First-principles data

Ba7In13 (space group P-3m1, trigonal); DFT (r2SCAN); plasma frequency ω_p 3.24 eV; r.m.s. Fermi speed 5.38 ×10⁵ m/s; figure of merit ρ_0λ 27.9 ×10⁻¹⁶ Ω m²; lowest plasma frequency ω_p 2.07 eV; largest principal value of ω_p 3.69 eV; ρλ product along the best axis 22.8 ×10⁻¹⁶ Ω m²
V2Ga5 (space group P4/mbm); DFT (r2SCAN); unscreened Drude plasma energy 1.70 eV; smallest eigenvalue of the unscreened plasma frequency tensor 1.19 eV; position of the lowest plasmon resonance 15.27 eV; solar absorptance of an opaque sample 43 %; visible light transmittance of a 10 nm film 16 %; width of the photon-energy range with hyperbolic dispersion 0.00 eV